Simulation summary

rhombohedral Na<sub>2</sub>SiTeO<sub>6</sub> (R3) was studied in r²SCAN+D3(BJ), where its computed smallest direct gap equals 4.352 eV.

rhombohedral zinc gallium aluminum oxide Zn<sub>2</sub>Ga<sub>3</sub>AlO<sub>8</sub> (R-3m) was studied in TASK, where its computed smallest direct gap equals 4.789 eV.

Within r2SCAN, cubic intermetallic VPt<sub>2</sub>Al (Fm-3m) is found to have a net spin moment of 0.59 Bohr magnetons per atom.

Within SCAN, orthorhombic intermetallic HfCuGaAl (Pmmm) (remark: doubtful: it includes the strain energy of another functional's geometry) is found to have an E<sub>f</sub> of -0.43 eV atom⁻¹.